Calculated properties

Within r2SCAN+rVV10, the (10-1) surface of NaLiMgSiS4 (Pc) is found to have a surface formation energy of 0.57 J/m2.

Y6WO12 (R-3) was studied in r2SCAN meta-GGA, where its magnetization M equals 0.00 μB/atom.

trigonal Bi2Ba3TeO9 (P-3c1) was studied in r2SCAN meta-GGA, where its mass density equals 7.39 g/cm3, its signed distance to the hull of all other phases (positive above) equals -4 meV atom⁻¹ and its E_coh equals 4.67 eV per atom.

Mg8Ti3NbCO7N4 (P3m1) was studied in r2SCAN meta-GGA, where its energy width ΔE of the transparent range above the lowest plasmon resonance equals 0.00 eV, its spectral bandwidth of optical hyperbolicity equals 0.31 eV, its C*_ab equals 11, its lightness L* equals 39, its colour coordinate a* equals 5 and its b* equals -9.

Within r2SCAN meta-GGA, the (11-22) face of trigonal TiGa2SrN4 (P3_121) (remark: may be polar) is found to have a surface formation energy of 1.66 J/m2.

cubic W3Mg2O8 (P2_13) was studied in r2SCAN meta-GGA, where its V/N equals 11.8 Å³/atom.

β-uranium disilicide was studied in r2SCAN meta-GGA, where its largest atom-resolved magnetic moment equals 2.08 μ_B, its μ_0M_s equals 0.00 T, its unsigned degree of spin polarisation at E_F equals 0.00 % and its magnetic energy difference ΔE = E_other − E_FM (lowest-energy other order) equals -63 meV per magnetic atom.

Pb3BiNiNb3O13 (P31) was studied in r2SCAN meta-GGA, where its theoretical energy gap equals 1.03 eV.

Within r2SCAN+rVV10, orthorhombic ZrY2S5 (Pnma) is found to have a theoretical energy gap of 1.53 eV.

orthorhombic Na3OI (Pnma) was studied in r2SCAN meta-GGA, where its formation energy equals -1.34 eV per atom.

Within r2SCAN+U, MgTi(BO3)2 (R-3) is found to have an average linear thermal expansion coefficient at 300 K from r2SCAN+U in the full quasi-harmonic approximation of 7.6 ppm/K, a fraction of the positive contribution to thermal expansion canceled by modes with negative Grüneisen parameters at 300 K (r2SCAN+U) of 0.00 % and a lattice heat conductivity per unit linear thermal expansivity λ_lat/α (r2SCAN+U, 300 K) of 1.86 MW/m.

trigonal Re8WC (P3m1) was studied in time-dependent r2SCAN, where its position of the main maximum of −Im(1/ε) in TD-DFT equals 28.4 eV.

hexagonal Ge4Mo3N9 (P6_3/mmc) was studied in r2SCAN meta-GGA, where its V/N equals 11.3 Å³/atom.

Within r2SCAN meta-GGA, rhombohedral Ti3B4N (R-3m) (spin-orbit: if heavy) is found to have a ρ(300 K) for 8 nm × 8 nm wire (r2SCAN, SOC-corrected where applicable) of 31.7 μΩ·cm.

Within r2SCAN meta-GGA, the (01-12) face of trigonal Hf2ON2 (P-3c1) is found to have a surface formation energy of 1.68 J/m2.

rhombohedral HfGa3ZnN5 (R3m) was studied in r2SCAN+rVV10, where its bulk modulus B equals 201 GPa.